copper peroxide (#61), bands: r2scan, kelvin: 600 by r2SCAN+DMFT on the frontier bands at 600 K → instantaneous local moment along one axis by DMFT on the frontier bands 0.99 μB